DFT results

crystal & case & theory & remark & peak cross-section of the O K-edge absorption (1st of 3 peaks) [Mb] & peak cross-section of the O K-edge absorption (2nd of 3 peaks) [Mb] & peak cross-section of the O K-edge absorption (3rd of 3 peaks) [Mb] \\
\hline
InGaZnO4 (amorphous, low density, 4.75 g/cm³) & O atom (neighbours Ga at 1.83 Å (which has 4 O), Ga at 1.96 Å (5 O), In at 2.10 Å (6 O)), defect-free quenched configuration #6, spectral broadening 1 eV, measured ZnO peak used as the energy calibration standard & LAK with a full core hole on r2SCAN geometries & not checked against measurements; a learned potential made the glass & 0.96 & 0.74 & 0.57 \\